Q: What does DFT (PBEsol) give for neutral Cuᵢ in Cu₄MnSe₄ in #121 (pure-element reservoirs, 36-atom supercell)?
A: The E_form is 0.42 eV.

Q: What does vdW-DF3-opt1 give for neutral v_As in Nb₄AlC₂As in #187 (pure-element reservoirs, 32-atom supercell) (remark: doubtful: it includes the strain energy of another functional's geometry)?
A: The E_form is 2.41 eV.

Task: estimate the r2SCAN meta-GGA result for neutral Hf_Zn in Hf₄ZnN₂ in #11 (pure-element reservoirs, 28-atom supercell).
Answer: E_form 3.16 eV

Task: estimate the DFT (PBEsol) result for a neutral Cd-on-Te antisite (site 4 of 7) in Pb3CdSn3Te7 in P1 (28-atom cell, from the pure elements).
Answer: E_form 1.80 eV

Task: estimate the DFT-LDA result for neutral v_O (site 1 of 4) in LaNbO₄ in #4 (pure-element reservoirs, 24-atom supercell) (remark: doubtful: it includes the strain energy of another functional's geometry).
Answer: E_form 6.08 eV

Task: estimate the MACE-MPA-0 (machine-learned potential) result for neutral Ta_Nb in ordered Ta₀.₅Nb₀.₅Ru₂Co in #123 (pure-element reservoirs, 32-atom supercell).
Answer: E_form -0.30 eV

Task: estimate the r2SCAN-L result for neutral v_Nb (site 2 of 4) in Nb₄WCr₃N₄ in #99 (pure-element reservoirs, 48-atom supercell) (remark: doubtful: it includes the strain energy of another functional's geometry).
Answer: E_form 3.16 eV

Task: estimate the optB88-vdW result for neutral v_Au in Na₃AuIn₂ in #227 (pure-element reservoirs, 24-atom supercell) (remark: doubtful: it includes the strain energy of another functional's geometry).
Answer: E_form 1.31 eV

Q: What does PET-OMat-S (machine-learned potential) give for neutral v_Al (11-fold site) in HfCoAl₅ in #123 (pure-element reservoirs, 28-atom supercell)?
A: The E_form is 1.93 eV.

Task: estimate the r2SCAN+rVV10 result for neutral Baᵢ in BaMnWO₆ in #149 (pure-element reservoirs, 27-atom supercell).
Answer: E_form -2.22 eV

Q: What does vdW-DF-cx give for neutral v_Ta in Ca₂TaPt₃Si₄ in #115 (pure-element reservoirs, 40-atom supercell) (remark: doubtful: it includes the strain energy of another functional's geometry)?
A: The E_form is 1.55 eV.

Q: What does r2SCAN meta-GGA give for neutral v_O in Y₂ScInO in #123 (pure-element reservoirs, 30-atom supercell)?
A: The E_form is 6.94 eV.

Task: estimate the SOGGA result for neutral v_Zn (next to 12 Zn) in AgZn₄ in #139 (Ag-rich environment, 25 atoms per supercell) (remark: doubtful: it includes the strain energy of another functional's geometry).
Answer: E_form 0.65 eV

Task: estimate the DFT (PBEsol) result for neutral v_Ti (site 3 of 3) in ordered Zr₁.₅Ti₁.₅TaSi₄ in #6 (pure-element reservoirs, 32-atom supercell).
Answer: E_form 2.92 eV

Task: estimate the r2SCAN meta-GGA result for neutral Siᵢ in Ge₅Si in #155 (Ge-rich environment, 48 atoms per supercell).
Answer: E_form 3.88 eV

Task: estimate the DFT (PBEsol) result for neutral Fᵢ in MgHgZnSe₃ in #156 (pure-element reservoirs, 24-atom supercell).
Answer: E_form -2.70 eV

Q: What does HSE06 hybrid DFT give for a neutral Se vacancy (site 5 of 5) in CdZn5SSe5 in P3m1 (36-atom cell, from the pure elements) (remark: doubtful: it includes the strain energy of another functional's geometry)?
A: The E_form is 3.58 eV.

Task: estimate the DFT (PBEsol) result for neutral v_Ag in ordered AgSn₀.₅Si₀.₅Te₂ in #42 (pure-element reservoirs, 32-atom supercell).
Answer: E_form 0.06 eV

Task: estimate the PET-MAD-S 1.6 (machine-learned potential) result for neutral v_Ru in Nb₅Ru in #123 (Nb-rich environment, 24 atoms per supercell).
Answer: E_form 1.84 eV

Q: What does DFT (PBEsol) give for neutral Co_Zr in ScZrCoSi₂ in #12 (pure-element reservoirs, 30-atom supercell)?
A: The E_form is 2.92 eV.

Task: estimate the HSE06 hybrid DFT result for neutral v_B in Hf₃BSe₃ in #11 (pure-element reservoirs, 28-atom supercell) (remark: doubtful: it includes the strain energy of another functional's geometry).
Answer: E_form 2.87 eV

Task: estimate the rVV10 result for a neutral S-on-Te antisite (site 4 of 4) in WMoS2Te2 in Pm (24-atom cell, from the pure elements).
Answer: E_form -1.47 eV

Q: What does r2SCAN meta-GGA give for neutral v_Cs in Cs₂MoF₆ in #164 (pure-element reservoirs, 27-atom supercell)?
A: The E_form is 3.71 eV.

Q: What does PET-MAD-S 1.6 (machine-learned potential) give for neutral v_N (site 1 of 4) in ordered Y₃Sc₀.₅Al₀.₅N₄ in #166 (pure-element reservoirs, 48-atom supercell)?
A: The E_form is 3.94 eV.

Q: What does HSE06 hybrid DFT give for neutral v_Ti (site 2 of 7) in Ti₁₃Co₂ in #2 (Ti-rich environment, 30 atoms per supercell) (remark: doubtful: it includes the strain energy of another functional's geometry)?
A: The E_form is 1.64 eV.

Q: What does DFT-LDA give for neutral Si_C (site 2 of 3) in Si₅C₃ in #156 (Si-rich environment, 32 atoms per supercell) (remark: doubtful: it includes the strain energy of another functional's geometry)?
A: The E_form is 1.73 eV.

Task: estimate the optB88-vdW result for a neutral P vacancy in Al7P2As5 in Imm2 (28-atom cell, from the pure elements) (remark: doubtful: it includes the strain energy of another functional's geometry).
Answer: E_form 4.05 eV

Q: What does DFT-LDA give for neutral v_N (next to 3 Al and 1 Ga) in GaAl₆N₃P₄ in #160 (pure-element reservoirs, 42-atom supercell) (remark: doubtful: it includes the strain energy of another functional's geometry)?
A: The E_form is 3.28 eV.

Task: estimate the DFT (PBEsol) result for a neutral Cu interstitial in K2AcBiSe4 in P2/m (32-atom cell, from the pure elements).
Answer: E_form 1.32 eV

Q: What does HSE06 hybrid DFT give for neutral v_As (7-fold site) in HfZrTiPdNi₃As₄ in #1 (pure-element reservoirs, 33-atom supercell) (remark: doubtful: it includes the strain energy of another functional's geometry)?
A: The E_form is 4.13 eV.

Q: What does r2SCAN meta-GGA give for neutral B_Ru in LaRuCoB₂ in #119 (pure-element reservoirs, 25-atom supercell)?
A: The E_form is 2.69 eV.

Task: estimate the PET-OMat-S (machine-learned potential) result for neutral v_Mn in Mn₂N in #162 (Mn-rich environment, 27 atoms per supercell).
Answer: E_form 0.97 eV